Calculated properties

Q: What does PET-OMAD-S (machine-learned potential) give for SnPbCSi [Pmm2, orthorhombic] (1/1 SL)?
A: The shear modulus (Hill average) is 29.36 GPa, the Young's modulus (Hill average) is 77.31 GPa, the highest zone-centre vibration of the computed cell is 479.4 cm⁻¹, the Poisson's ratio (Hill average) is 0.317, the longitudinal speed of sound in a polycrystal is 4.003 km/s and the transverse speed of sound in a polycrystal is 2.074 km/s.